Computed values

According to HSE06 ΔSCF on r2SCAN+rVV10 geometries, a surface Hf atom (bonded to 6 O, and to N of the adsorbate; 0.8 Å below the adsorbate-free surface's top heavy atom; one of 2 alike) beside intact adsorbed Zr(NMe2)4 on bare monoclinic HfO2(-111) (coverage 0.76 per nm²) (remark: its lab check passed, but had no case like this; less sure for a transition metal in a compound) has a Hf 4f7/2 binding energy shift relative to the substrate peak of -0.21 eV.